Experimentally, KI (Fm-3m) has an electronic permittivity of 2.62 (square of refractive index). r²SCAN predicts that KI (potassium iodide) [#194] has an electronic dielectric constant of 2.30, a lowest zone-centre optical mode frequency of 31 1/cm, a max. Gamma-point phonon frequency (incl. LO/TO splitting) of 139 1/cm and an average polar-mode frequency ⟨ω⟩ of 103 1/cm.
HSE gives 3R-copper indium oxide an electronic dielectric constant of 4.34, a lowest zone-centre optical mode frequency of 126 1/cm and a max. Gamma-point phonon frequency (incl. LO/TO splitting) of 721 1/cm.